- the aqueous cleavage of the Si-Si bond of Si(NH2)3-SiH3 (a cluster model of silicon-rich nitride) by F⁻, 3 further explicit waters, etchant at 1 mol/L, associative path: r2SCAN-D4/SMD//B3LYP-D4 (remark: this method missed its lab check; the change with temperature is unreliable) log₁₀(k_TST/s⁻¹) per bond (80 °C, [etchant] = 1 M) 3.1